Calculated properties

At the PBEsol on HSE06 geometries level, Ta_{Hf}–Sr_{Hf} in hafnium zirconate (HfZrO4) (Pc) (polar orthorhombic phase, Hf and Zr in alternate (001) planes, charge 0, spin 1/2, about C1 symmetry, nucleus: Sr with 8 O at 2.32 to 3.05 Å, part of the defect, 2.33 Å from the atom with the most spin) (remark: this charge is never the stable one; the isotropic part lacks core polarization) shows an isotropic ⁸⁷Sr hyperfine coupling constant of -14.4 MHz and a b(⁸⁷Sr) (hyperfine convention A∥ = a + 2b) of -6.85 MHz.